Crystal & System & Theory & Remark & Result \\
\hline
α-AlF3(11-20) & ligand transfer F* + SiHCl(CH3)2 → Cl* + SiHF(CH3)2, which hands Cl to a top Al atom (originally bonded to 5 F), 1.39 nm² cell & r2SCAN+rVV10 & not checked against measurements & energy of the most stable bound state found, relative to the separated reactants -1.57 eV \\
GaF3(01-12) with one added GaF3 unit & ligand transfer F* + AlCl(CH3)2 → CH3* + AlFCl(CH3), which hands CH3 to the added Ga atom (originally bonded to 6 F), periodic surface cell, 2.01 nm² in area & r2SCAN+rVV10 & not checked against measurements & energy of the most stable bound state found, relative to the separated reactants -3.74 eV; energy of the separated products relative to the most strongly bound state found 2.28 eV \\
fluorinated w-ZnO(10-10) (11.9 F/nm²) & ligand transfer F* + TaCl5 → Cl* + TaFCl4, which hands Cl to a top Zn atom (originally bonded to 4 F and 1 O), periodic surface cell, 1.34 nm² in area & RPBE//r2SCAN+rVV10 & not checked against measurements; the surface is metastable, as it has a lower form & energy of the most stable bound state found, relative to the separated reactants -0.69 eV; energy of the separated products relative to the most strongly bound state found -0.03 eV \\
(110) ZnF2 & ligand transfer F* + GeCl4 → Cl* + GeFCl3, which hands Cl to a top Zn atom (originally bonded to 5 F), periodic surface cell, 1.65 nm² in area & RPBE//r2SCAN+rVV10 & not checked against measurements & energy of the most stable bound state found, relative to the separated reactants 0.19 eV; energy of the separated products relative to the most strongly bound state found -0.21 eV \\